DFT results

[GGA-PBEsol] TiVSi4 (Amm2), -1.2% equibiaxial strain in (010): energy relative to the unstrained cell = 3.160 meV/atom, mean in-plane stress, positive in tension = -3.186 GPa
[PET-MAD-S 1.6 (machine-learned potential)] Na2SiO3 (Cmc21), +1.2% equibiaxial strain in (010): energy relative to the unstrained cell = 1.345 meV/atom, mean in-plane stress, positive in tension = 1.389 GPa
[GGA-PBE] hexagonal-diamond Ge (P63/mmc), +2.4% uniaxial strain along [11-20]: energy relative to the unstrained cell = 4.373 meV/atom, uniaxial stress, positive in tension = 2.490 GPa
[PW91] ordered AlP0.75As0.25 (Amm2), (001)-plane biaxial strain: -3.6%, cell clamped out of plane: energy relative to the unstrained cell = 33.67 meV/atom, mean in-plane stress, positive in tension = -7.513 GPa
[MACE-MPA-0 (machine-learned potential)] C14 Laves phase TiFe2 (P63/mmc), +2% uniaxial strain along [11-20]: energy relative to the unstrained cell = 2.871 meV/atom, uniaxial stress, positive in tension = 3.602 GPa
[MACE-MPA-0 (machine-learned potential)] Pb3Ti2SnO9 (Cm), -0.75% biaxial strain in the (001) plane: energy relative to the unstrained cell = 0.872 meV/atom, mean in-plane stress, positive in tension = -1.283 GPa
[GGA-PBE] Ba2SnTiO6 (P4/mmm), (001)-plane biaxial strain: +1.6%, cell clamped out of plane: energy relative to the unstrained cell = 7.066 meV/atom, mean in-plane stress, positive in tension = 5.151 GPa
[CHGNet 0.3.0 (machine-learned potential)] Fe7Co4Ni3 (P4/mmm), -2.25% uniaxial strain along [001], other dimensions held: energy relative to the unstrained cell = 3.052 meV/atom, uniaxial stress, positive in tension = -4.139 GPa
[GGA-PBE] Ag5CuSn2 (Pmm2), +3% uniaxial strain along [100] (remark: doubtful): energy relative to the unstrained cell = 2.915 meV/atom
[GGA-PBEsol] Al3GaS6 (R3), +2.25% uniaxial strain along [0001]: energy relative to the unstrained cell = 3.878 meV/atom, uniaxial stress, positive in tension = 3.388 GPa
[PET-OMAD-S (machine-learned potential)] Pt4SiGe3 (Pm), +3% biaxial strain in the (100) plane: energy relative to the unstrained cell = 12.58 meV/atom, mean in-plane stress, positive in tension = 4.192 GPa
[PET-OMat-S (machine-learned potential)] Ta2NbVO10 (Pm), (001)-plane biaxial strain: -2.4%, cell clamped out of plane: energy relative to the unstrained cell = 18.33 meV/atom, mean in-plane stress, positive in tension = -9.642 GPa
[PET-OMAD-S (machine-learned potential)] β-tridymite SiO2 (P63/mmc), +1.6% uniaxial strain along [0001]: energy relative to the unstrained cell = 2.680 meV/atom, uniaxial stress, positive in tension = 3.150 GPa
[r2SCAN+D3(BJ)] ordered Sn0.5Ge0.25Si0.25O2 (P2/m), -2% equibiaxial strain in (001): energy relative to the unstrained cell = 9.132 meV/atom, mean in-plane stress, positive in tension = -7.133 GPa
[r²SCAN] HfWO5 (Pmn21), under uniaxial strain of -1.5% in the [001] direction, other dimensions fixed: energy relative to the unstrained cell = 3.268 meV/atom, uniaxial stress, positive in tension = -4.611 GPa
[GGA-PBEsol] ordered Hf0.25Zr0.75O2 (P-42m), -1% equibiaxial strain in (110): energy relative to the unstrained cell = 2.320 meV/atom, mean in-plane stress, positive in tension = -3.113 GPa
[PET-OMat-S+D3(BJ) (machine-learned potential)] LuBi2O4Cl (P4/mmm), -0.5% equibiaxial strain in (001): energy relative to the unstrained cell = 0.639 meV/atom, mean in-plane stress, positive in tension = -1.283 GPa
[PET-MAD-S 1.6 (machine-learned potential)] 2H-SiC (P63mc), +1.2% biaxial strain in the (10-10) plane: energy relative to the unstrained cell = 4.545 meV/atom, mean in-plane stress, positive in tension = 5.833 GPa
[PET-OMat-S (machine-learned potential)] Li2N2S3O3 (C2), uniaxial strain ∥ [100]: +2%: energy relative to the unstrained cell = 0.552 meV/atom, uniaxial stress, positive in tension = 0.573 GPa
[PET-OMat-S (machine-learned potential)] PtNiGeSi (Pm), -2% equibiaxial strain in (100): energy relative to the unstrained cell = 6.535 meV/atom, mean in-plane stress, positive in tension = -3.714 GPa
[GFN1-xTB (tight binding)] Sn5Ge7 (P3), +1.2% shear strain between [0001] and [11-20]: energy relative to the unstrained cell = 0.259 meV/atom, shear stress = 0.249 GPa
[PET-OMAD-S (machine-learned potential)] gamma-Zn3P2O8 (P21/c), under uniaxial strain of +2% in the [010] direction, other dimensions fixed: energy relative to the unstrained cell = 1.353 meV/atom, uniaxial stress, positive in tension = 1.736 GPa
[GFN1-xTB (tight binding)] ordered Ge0.25Si0.75C (P3m1), -0.75% equibiaxial strain in (0001): energy relative to the unstrained cell = 1.930 meV/atom, mean in-plane stress, positive in tension = -3.602 GPa
[PET-OMAD-S (machine-learned potential)] tetragonal ZrO2, uniaxial strain ∥ [100]: -0.8%: energy relative to the unstrained cell = 0.559 meV/atom, uniaxial stress, positive in tension = -1.986 GPa